When Pd in Fm3̄m (under uniaxial tension along [100], all other stress components relaxed) is calculated with RPBE (remark: past the first instability in r2SCAN), the true stress in tension at 7.5% strain is 5.33 GPa, the true stress in tension at 10% strain is 7.61 GPa, the true stress in tension at 12.5% strain is 10.1 GPa, the true stress in tension at 15% strain is 12.5 GPa, the true stress in tension at 17.5% strain is 14.7 GPa and the true stress in tension at 20% strain is 16.4 GPa.
When NiAl in Pm-3m (under a constant hydrostatic tension of 2 GPa, in tension along [100], other stresses relaxed, stress and strain counted from the hydrostatic state) is calculated with RPBE (remark: past the first instability in r2SCAN), the true stress in tension at 40% strain is 26.1 GPa, the true stress in tension at 42.5% strain is 28.1 GPa, the true stress in tension at 45% strain is 29.8 GPa, the true stress in tension at 47.5% strain is 31.2 GPa, the true stress in tension at 50% strain is 32.3 GPa and the true stress in tension at 52.5% strain is 33.1 GPa.
When TaC (tantalum carbide) in Fm3̄m (under uniaxial tension along [110], all other stress components relaxed) is calculated with r²SCAN (remark: past the first instability in r2SCAN), the true stress in tension at 25% strain is 58.1 GPa, the true stress in tension at 27.5% strain is 59.6 GPa, the true stress in tension at 30% strain is 61.3 GPa, the true stress in tension at 32.5% strain is 62.6 GPa, the true stress in tension at 35% strain is 63.2 GPa and the true stress in tension at 37.5% strain is 63.4 GPa.
We ran RPBE on an ordered alloy with gallium at a site fraction x = 1/16 on the copper sublattice of Cu in Fm3̄m (Cu₁₅Ga, no net charge, symmetry Im-3m, stretched along [110], other stresses zero) and found that its true stress in tension at 10% strain is 3.70 GPa.
When the Pt-Al compound PtAl₂ in Fm3̄m (fluorite phase, relaxed tensile test along [100], constant confining pressure of 8 GPa, σ and ε referenced to the hydrostatically compressed crystal) is calculated with GGA-PBEsol (remark: past the first instability in r2SCAN), the true stress in tension at 10% strain is 7.94 GPa, the true stress in tension at 12.5% strain is 9.56 GPa, the true stress in tension at 15% strain is 11.6 GPa, the true stress in tension at 17.5% strain is 13.6 GPa, the true stress in tension at 20% strain is 16.2 GPa and the true stress in tension at 22.5% strain is 19.0 GPa.
When ZrN (zirconium nitride) in Fm3̄m (constant hydrostatic P = 4 GPa, tension ∥ [100], other σij relaxed, σ and ε referenced to the state under P alone) is calculated with RPBE (remark: past the first instability in r2SCAN), the true stress in tension at 10% strain is 27.9 GPa, the true stress in tension at 12.5% strain is 28.5 GPa and the true stress in tension at 15% strain is 27.9 GPa.
We ran GGA-PBEsol on LiF (lithium fluoride) in Fm3̄m (under uniaxial tension along [110], all other stress components relaxed) (remark: past the first instability in r2SCAN) and found that its true stress in tension at 15% strain is 11.4 GPa, its true stress in tension at 17.5% strain is 12.1 GPa, its true stress in tension at 20% strain is 12.6 GPa, its true stress in tension at 22.5% strain is 12.9 GPa, its true stress in tension at 25% strain is 13.0 GPa and its true stress in tension at 27.5% strain is 13.0 GPa.
We ran GGA-PBEsol on Si₂N₂O in Cmc2₁ (sinoite structure, axes c < b < a, uniaxial tension along [100], other stresses relaxed) and found that its true stress in tension at 1% strain is 2.70 GPa, its true stress in tension at 2.5% strain is 6.82 GPa, its true stress in tension at 5% strain is 13.8 GPa, its true stress in tension at 7.5% strain is 20.7 GPa, its true stress in tension at 10% strain is 27.5 GPa and its true stress in tension at 12.5% strain is 34.2 GPa.